Calculated properties

Crystal, Space group, Case, Functional, Remark, Highest zone-center phonon [cm-1], observed
ordered Ba0.5Ca0.5Cu2Si2, Cmmm, -, DFT-PBEsol, without LO-TO splitting, 368, -
rhombohedral bismuth, -, [1-100] axis strained uniaxially by +1.5%, DFT-PBEsol, without LO-TO splitting, 96, "unstrained Bi (rhombohedral, R-3m): highest zone-centre phonon = 100 cm⁻¹ (inelastic neutron scattering)"